Calculated properties

compound & space group & system & method & remark & result \\
\hline
B- and P-doped silica glass with B:P:Si = 3:2:14 (simulated as Si$_{28}$B$_6$P$_4$O$_{75}$) & - & reaction P-O + NH3 → P-NH2 + H-O of one molecule with one P-O bond, cleavage of one 1.56 Å bond chosen for a low-lying transition state, between an attacked P bonded to 4 O and a leaving O bonded to 1 B and 1 P with a bond angle of 110° & rev-vdW-DF2 on r2SCAN+rVV10 geometries & not checked against measurements; the glass is a bond-switching model; other bonds change too; includes a lasting rearrangement of the glass & energy of the pre-reaction complex relative to the gas-phase molecule and the bare glass -0.29 eV \\
two-atom system of uncharged Ar and Ge in free space & - & lowest-energy electronic solution found, vs. two non-interacting atoms & scalar-relativistic CCSD(T) & not checked against measurements & E$_{int}$ at R = 0.9 Å 149.0 eV; E$_{int}$ at R = 1 Å 100.7 eV; E$_{int}$ at R = 1.1 Å 68.04 eV; E$_{int}$ at R = 1.2 Å 45.76 eV; E$_{int}$ at R = 1.3 Å 30.69 eV; E$_{int}$ at R = 1.4 Å 20.61 eV \\
Cl_O defect in a-In-Ga-Zn-O with a cation ratio of In:Ga:Zn = 1:2:1 & - & charge -1, as a chloride ion, with two electrons trapped near it, with Cl bonded to Ga at 2.19 Å, Zn at 2.58 Å, In at 2.99 Å & r²SCAN & a learned potential made the glass; in a larger cell the conduction band may take its electrons; the ion has left its site, so it's more like an interstitial near a neutral vacancy & wavenumber of the highest harmonic normal mode of the defect in a frozen host 344 cm^-1; q$_{Bader}$ of that Cl -0.65 e \\
β-Ga$_2$O$_3$ & - & Mn dopant on a Ga site, charge +1, spin 3/2, on the Ga site with 6 O at a mean 2.00 Å, about Cs symmetry, nucleus: Mn with 6 O at 1.87 to 1.97 Å, part of the defect and with the most spin & HSE & not checked against measurements & e²Qq/h (⁵⁵Mn) 8.94 MHz; quadrupole asymmetry parameter 0.85 \\
compacted SiO$_2$ glass & - & reaction Si-O + HF → Si-F + H-O of one molecule with one Si-O bond, lowest obtained in a survey of bonds of the same type & PBE0-D3(BJ) on r2SCAN+rVV10 geometries & barely checked against measurements; the glass is a bond-switching model; probably about 0.2 eV too low, to judge by coupled cluster on molecules & relative TS energy ΔE$_{TS}$ (w.r.t. the gas-phase reactant and guest-free glass) 0.37 eV \\
Ge-substituted Pca2₁ Hf$_{0.5}$Zr$_{0.5}$O$_2$, 6.25% of cation sites & - & zero stress, single Hf$_{15}$Zr$_{15}$Ge$_2$O$_{64}$ SQS cell, homogeneous polarization switching with polar and spacer layers interchanged & r2SCAN+rVV10 & this method missed its lab check; another path to the same state is lower; real films switch at far lower fields & homogeneous-switching coercive field from the path's steepest slope, forward 10.5 MV/cm; backward-switching intrinsic E$_c$, from the steepest gradient of the energy–polarization path 10.9 MV/cm \\
TiN & No. 225 & I hopping between interstitial positions, in its equilibrium configuration I kicks out a host N atom and occupies its site & r2SCAN + harmonic transition-state theory & not checked against measurements; the small cell strains the interstitial, raising its energy; the small cell strains the saddle, raising its energy; a lower path may have been missed; most of the impurity would be trapped at vacancies, so a measured diffusivity would be lower & base-10 logarithm of the diffusivity D (m²/s) at 100 °C -58.5; base-10 logarithm of the diffusivity D (m²/s) at 400 °C -35.5; base-10 logarithm of the diffusivity D (m²/s) at 800 °C -24.8; Arrhenius activation energy E$_a$ of diffusion at 400 °C 3.83 eV; log10 of the diffusion pre-exponential factor D$_0$ (m²/s) at 400 °C -6.8 \\
two-atom system of uncharged Cu and Rb in free space & - & lowest-energy electronic solution found, vs. two non-interacting atoms & scalar-relativistic PBE0 & not checked against measurements & E$_{int}$ at R = 1.2 Å 45.35 eV; E$_{int}$ at R = 1.3 Å 29.17 eV; E$_{int}$ at R = 1.4 Å 18.74 eV; E$_{int}$ at R = 1.5 Å 12.00 eV; E$_{int}$ at R = 1.6 Å 7.646 eV; E$_{int}$ at R = 1.8 Å 2.945 eV \\
clean (111) surface of platinum & - & Ru atom (in C10H9Ru; bonded to 10 C, and to Pt of the surface) of the adsorbed product of the step RuCp2 → C10H9Ru* + H* (RuCp2 dissociates at a C-H bond of a ring), at a coverage of 0.94/nm² & r2SCAN+rVV10 & the program warned about the relaxation's electronic state; the product may have lower forms & shortest Ru–C bond length 2.15 Å; maximum bond distance r$_{max}$(Ru–C) 2.32 Å; interatomic distance of the Ru-Pt bond (adsorbate to substrate) 3.03 Å; vertical offset Δz from the highest non-H atom of the pre-adsorption surface 3.2 Å \\
Al-doped polar orthorhombic (Pca2_1) ZrO$_2$ with Al on 6.25% of cation sites, compensating vacancies on 1.56% and uncompensated vacancies on 3.12% of the O sites & - & unstressed, one Zr$_{30}$Al$_2$O$_{61}$ SQS, uniform polarization inversion, SA-type oxygen displacement across the cation planes, Pbcm structure on the path & DFT-LDA & the same calculation in r2SCAN+rVV10 missed its lab check; real films switch at far lower fields & homogeneous-switching coercive field from the path's steepest slope, forward 16.2 MV/cm; backward-switching intrinsic E$_c$, from the steepest gradient of the energy–polarization path 12.6 MV/cm \\
single interstitial Rh atom in a-HfSiO$_4$ & - & +1 charge state, Fermi level at the middle of the gap, averaged over supercells using the most stable site in each & PBEsol on r2SCAN geometries & not checked against measurements; a learned potential made the glass & heat of solution relative to bulk Rh 3.33 eV; insertion energy relative to an isolated Rh atom -3.35 eV \\
the gas-phase oxidative addition WCp2 + H2 → WH2Cp2 & - & - & PBE0-D3(BJ)//ωB97X-D3(BJ) & the same calculation in ωB97M-V missed its lab check on activation energies; spin-contaminated; strong spin-orbit coupling is left out & singlet TS enthalpy relative to isolated reactants (T = 298 K) 35.3 kJ/mol \\